Computed values

[r2SCAN+rVV10] B2SO6 (C2/m): incompressibility = 34 GPa
[r2SCAN+rVV10] IrSbTe (P213): E_form = -0.49 eV per atom
[r2SCAN] Co2Ti4Ge3 (Amm2): E_form = -0.56 eV per atom
[r2SCAN+rVV10] Y2SrTe4 (I-42d), neutral V_Y: vacancy-induced change in total magnetic moment = 1 μ_B
[r2SCAN+D4] LiB22N22 (C2/m) (remark: the magnetic order is undecided): magnetic moment per atom = 0.02 μB/atom
[r2SCAN] Y3LaN4 (P4/nmm): E_form = -1.81 eV per atom
[r2SCAN] Ti20KO8N16 (P-3m1): shear elastic modulus = 57 GPa, elastic modulus = 144 GPa
[HSE06] BSb (F-43m): E_form = 0.30 eV per atom
[r2SCAN] LiLaCuAl (F-43m), (310) surface: surface energy = 0.92 J/m²
[r2SCAN] Ir4GeSb3 (P21/m): calculated bandgap energy = 0.00 eV
[r2SCAN] Ga2BeIr3 (P4mm): shear elastic modulus = 111 GPa, elastic modulus = 290 GPa
[r2SCAN] KNa3GeNb2TeO12 (R3): calculated minimum vertical gap between the valence and conduction bands = 3.36 eV
[r2SCAN+rVV10, with faces that a learned potential relaxed and DFT didn't] Hf2Tl3BBi2 (P-3m1): formation energy of a 5 nm nanoparticle from MLIP-relaxed slabs (no DFT relaxation) = -0.131 eV per atom
[r2SCAN] Cu2Ag2TeO6 (C2/m): max. atomic moment = 0.65 μ_B, saturation magnetic polarisation Js = 0.00 T, energy of the lowest non-ferromagnetic order relative to the ferromagnetic state = -12 meV per magnetic atom
[G0W0@r2SCAN, with the vacuum from r2SCAN] Ba12SrO20(31-42) surface (R-3): E_vac − E_VBM (G0W0, lowest-energy surface) = 5.08 eV, EA (G0W0) = -0.76 eV
[r2SCAN+U] HgMoO4 (C2/c): calculated minimum vertical gap between the valence and conduction bands = 2.88 eV
[r2SCAN, with faces that a learned potential relaxed and DFT didn't] KB4P5 (P2221): formation energy of a 5 nm nanoparticle from MLIP-relaxed slabs (no DFT relaxation) = -0.300 eV per atom
[r2SCAN+rVV10] InGa3Se5 (C2): shear elastic modulus = 17 GPa, elastic modulus = 42 GPa
[r2SCAN] Zr6GeTa2O18 (C2/c): shear elastic modulus = 81 GPa, elastic modulus = 209 GPa
[r2SCAN] RhBiTeO6(0001) surface (P-31c) (remark: may be polar): surface energy = 1.47 J/m²
[r2SCAN+rVV10] ZrS2 (P63/mmc): magnetic moment per atom = 0.00 μB/atom
[r2SCAN] Ti3N4 (Cmmm): calculated bandgap energy = 0.00 eV; vs expt.: Ti3N4 (phase not stated): optical gap = 0.93 eV
[r2SCAN+rVV10] ZnYAsO (R-3m): cell volume per atom = 17.2 A^3/atom
[r2SCAN] Mg4Ga2N (I41/amd), (101) surface: surface energy = 1.03 J/m²
[the study of a defect (r2SCAN, against HSE06's band edges)] Ca3In2P4 (Pnnm), Na on Ca's site: defect formation enthalpy at mid-gap EF under the growth conditions most favourable to the defect = 0.02 eV
[r2SCAN] Th3Ca2Ge3C (P63/mcm): magnetic moment per atom = 0.00 μB/atom
[band alignment (HSE06, as a correction to r2SCAN+rVV10)] TiZnSr2Ba2Sb2O12(11-26) surface (R-3), against: water (remark: about 1.1 eV more on a face of like energy): CBM energy above the H⁺/H₂ level at pH 7 (HSE06) = 1.28 eV
[r2SCAN] SnTiCr7Zn23N32 (Cm): calculated density = 5.61 g/cc, formation energy with respect to competing phases = 24 meV/atom, cohesion energy = 3.71 eV per atom
[r2SCAN] ZrCaO3 (R3c): calculated density = 4.50 g/cc, formation energy with respect to competing phases = 12 meV/atom, cohesion energy = 6.84 eV per atom; vs expt.: ZrCaO3 (perovskite type, Pnma): density = 4.621 g/cm³ (X-ray cell volume)
[r2SCAN] GaTaSi(111) surface (Cmcm): workfunction = 4.32 eV
[r2SCANh] AgBi11In20O48 (C2): calculated bandgap energy = 1.02 eV
[r2SCAN+rVV10] SnIn2Mg3Te8 (P-4), Ag_i (remark: may include the filling of a band): Ag–host binding energy for a single guest atom = 0.21 eV